N_O with added H near the a-Al$_2$O$_3$/a-InGaZn$_4$O$_7$ interface, at a depth of 0.3 Å in amorphous Al$_2$O$_3$ from interface 1 | r2SCAN meta-GGA (remark: one site in one model; not checked against measurements) | energy to release H to an interstitial site 6.9 Å into amorphous InGaZn$_4$O$_7$, Fermi level at the VBM of amorphous InGaZn$_4$O$_7$: -0.08 eV | E$_b$(H) referenced to H interstitial 6.9 Å inside a-InGaZn$_4$O$_7$, bound > 0, E$_F$ = midgap of a-InGaZn$_4$O$_7$: 0.39 eV | binding energy relative to interstitial H 6.9 Å into amorphous InGaZn$_4$O$_7$, bound positive, Fermi level at the amorphous InGaZn$_4$O$_7$ conduction band edge: 0.39 eV